Computed values

solid Mn(C6H5O)(CO)3 (C6H5O has SMILES [O-]C=C1C=CC=C1), P21/c phase, molecular solid, 4 formula units in each primitive cell
functional: PBE0-D4//rev-vdW-DF2
remark: the same calculation in rev-vdW-DF2 missed its lab check on differences between like compounds; melting and decomposition are ignored; this method overstates metal-organics' vapor pressures, on average over tenfold
log₁₀(P$_{sat}$/Pa) at 25 °C: 1.3
log₁₀(P$_{sat}$/Pa) at 75 °C: 3.5
log₁₀(P$_{sat}$/Pa) at 125 °C: 5.1
T$_{sub}$ at a vapor pressure of 1 Torr: 315 K

solid Fe(C8H10O4)(CO)3 (C8H10O4 has SMILES C=C(C(=C)C(=O)OC)C(=O)OC), molecular crystal, space group P21/c, 4 formula units per primitive cell
functional: rev-vdW-DF2
remark: this method missed its lab check on differences between like compounds; melting and decomposition are ignored; this method overstates metal-organics' vapor pressures, on average over tenfold; this functional's sublimation energies depend on the pseudopotentials
log₁₀(P$_{sat}$/Pa) at 25 °C: -1.5
log₁₀(P$_{sat}$/Pa) at 50 °C: 0.0
log₁₀(P$_{sat}$/Pa) at 100 °C: 2.3
log₁₀(P$_{sat}$/Pa) at 150 °C: 4.1
T$_{sub}$ at a vapor pressure of 1 Torr: 369 K